Calculated properties

[B2GP-PLYP-D3(BJ)//ωB97X-D3(BJ)] gas-phase dissociation PH2(hmds) → PH(hmds) + H, hmds: bis(trimethylsilyl)amido (remark: not checked against measurements): bond dissociation energy at 0 K = 3.07 eV
[r2SCAN+rVV10//rev-vdW-DF2] SiH3F(ads) → SiH3(ads) + F(ads) on Ti5Si3(0001) with mixed Si/Ti termination (remark: not checked against measurements; run without spin, with rev-vdW-DF2's change with spin added; the program warned about an electronic state): reaction energy (each species adsorbed separately) = -1.09 eV
[harmonic transition-state theory on optB88-vdW//rev-vdW-DF2] AlClI2* → AlClI* + I* on Al/Cu-terminated θ-CuAl2(101) (remark: the same calculation in rev-vdW-DF2 missed its lab check on barriers): log10 of the forward rate constant in s⁻¹ (200 °C) = 12.4, log10 of the forward rate constant in s⁻¹ (300 °C) = 12.4, log10 of the forward rate constant in s⁻¹ (400 °C) = 12.4, log10 of the backward rate constant in s⁻¹ (300 °C, per site at unit coverages) = 11.6, log10 of the reaction probability per collision from the gas (300 °C) = 0.0
[ωB97M-V/SMD//B3LYP-D4] fourth transition state in the aqueous cleavage of the Si-O bond of SiF3-OSn(OH)3 (a cluster model of a silicate of Sn) by OH⁻, 3 further explicit waters, etchant at 1 mol/L, associative path; at this point: H transfer: Si-O Wiberg bond order (bond to the leaving group) = 0.45, intrinsic atomic orbital charge on the central Si = 1.95 e, intrinsic atomic orbital charge on the leaving O = -0.84 e
[rev-vdW-DF2] transition state for F diffusion into Co/Si-terminated CoSi(100), the least strongly bound of 5.1 F/nm² adsorbed atoms (4 per cell), the others staying on the surface, on the path between its preferred site in the top 2.15 Å and its preferred site 2.15 to 4.3 Å below the surface (remark: the saddle leads to a state with a displaced host atom): largest displacement of a host atom (in the cell, from all its F atoms together) = 1.16 Å, strain energy of the host lattice (in the cell, from all its F atoms together) = 3.20 eV
[PBEsol on HSE06 geometries] monoclinic ZrO2, Ir substitutional on Zr, charge +1, spin 1, about C1 symmetry, nucleus: O with 1 Ir at 2.05 Å and 3 Zr at 2.22 to 2.52 Å, 2.05 Å from the atom with the most spin (remark: the ground state is unsure): isotropic ¹⁷O hyperfine coupling a = -2.23 MHz, axial ¹⁷O hyperfine coupling b (A∥ = a + 2b) = -6.15 MHz, quadrupole coupling eQVzz/h of ¹⁷O = -4.47 MHz, net spin on the atom (in its Voronoi cell) = 0.082 electrons
[ωB97M-V/SMD//B3LYP-D4] H3PO4 attack on a Si(OSiH3)(OH)2-OSiH3 cluster representing SiO2 with Si–O bond rupture in aqueous medium, 6 additional explicit water molecules, 1 M etchant, associative mechanism (remark: this method missed its lab check): electronic energy of the reactant complex relative to the separated reactants = -55.7 kJ/mol, electronic energy of the first transition state relative to the separated reactants (Si-O forms) = -18.2 kJ/mol, electronic energy of the first intermediate relative to the separated reactants (adduct) = -31.9 kJ/mol, electronic energy of the second transition state relative to the separated reactants (H transfer) = -6.3 kJ/mol, electronic energy of the second intermediate relative to the separated reactants (adduct) = -20.0 kJ/mol, electronic energy of the third transition state relative to the separated reactants (Si-O breaks) = -14.1 kJ/mol
[HSE06] ordered Hf0.5Zr0.5O2 in Pc, complex formed by a Ti substitutional on Hf and a La substitutional on Zr, polar orthorhombic phase, Hf and Zr in alternate (001) planes, charge 0, spin 1/2, about C1 symmetry, nucleus: Zr with 7 O at 2.03 to 2.29 Å, 2.17 Å from the atom with the most spin (remark: a lower, rearranged state exists; the isotropic part lacks core polarization): axial ⁹¹Zr hyperfine coupling b (A∥ = a + 2b) = -0.49 MHz
[PBEsol ΔSCF on r2SCAN+rVV10 geometries] am-HfO2 with a surface OH concentration of 6.7 per nm², N atom (bonded to 2 C and Al, and to Hf of the surface) of intact adsorbed Al(NMe2)3, surface coverage 0.84 nm⁻² (remark: its lab check passed, but had no case like this; one small patch, and a learned potential made the glass; at best metastable, as a reacted form is lower): core-level N 1s binding energy (from the vacuum level of the adsorbate-free surface, calibrated to one measured line) = 402.96 eV
[LAK + defect scattering theory] Cu in Fm-3m, complex formed by a single vacancy and an interstitial H atom: residual resistivity in the dilute limit = 3.38 μΩ cm per at.%
[optB88-vdW on rev-vdW-DF2 geometries] adsorbate-free Au(111) surface, ordered monolayer of the sulfonic acid C4H10O3S (R-SO3H → RSO3* + ½ H2, R = butyl), molecular coverage 3.92 nm⁻², 2 per periodic cell (remark: this kind of calculation missed its lab check; such changes were mostly too negative; noisy by about 0.05 eV; without the herringbone reconstruction): change in work function on coating = -0.25 eV
[HSE06 on r2SCAN geometries] InGaZnO4 (amorphous, quench rate = 3 K/ps), In atom (neighbours O at 2.19, 2.20, 2.20, 2.29 and 2.63 Å; H at 1.76 Å; nearest metal Zn at 3.03 Å; 1.76 Å from the defect) at an O vacancy holding two H (charge 0; as two H on metals; the missing O was bonded to 2 In and 2 Zn; nearest metals In at 2.0 Å, Zn at 2.0 Å, Zn at 2.2 Å, In at 2.7 Å and Ga at 3.3 Å) (remark: such values missed their lab check, which had only other elements; a learned potential made the glass): quadrupole coupling C_Q of ¹¹⁵In = -343 MHz, field-gradient asymmetry η = 0.39